Calculated properties

| Crystal | System | Theory | Remark | Result |
|---|---|---|---|---|
| W in place of Hf at the 180° domain wall on (010) in polar orthorhombic (Pca21) HfO2 | with the tetragonal pattern kept and the polar layers in register, charge +2, defect at (0, 0, 0) of the non-polar parent's cell, one defect per 53 Å² of wall, wall moving with oxygen staying in its cation tetrahedron | LDA on r2SCAN+rVV10 geometries | not checked against measurements; uncorrected for its images' field, which can attract the wall; may be far too low, as this method favours a form midway through the step | barrier for the wall to step through the defect (easier direction) 0.464 eV; barrier for the wall to step through the defect (harder direction) 0.630 eV |
| 180° domain wall on (100) in ferroelectric orthorhombic Pca2_1 HfO₂ with Ta substituted for Hf at the wall | with the tetragonal pattern reversed and the polar layers in register, charge +1, defect at (0, 0, 0) of the non-polar parent's cell, one defect per 51 Å² of wall, wall moving with oxygen crossing the cation plane | r2SCAN+rVV10 | not checked against measurements; a well on the path isn't counted; uncorrected for its images' field, which can attract the wall | barrier for the wall to step through the defect (easier direction) 0.156 eV; barrier for the wall to step through the defect (harder direction) 0.229 eV; highest overall climb for the wall to pass the defect (easier direction) 0.170 eV; highest overall climb for the wall to pass the defect (harder direction) 0.229 eV |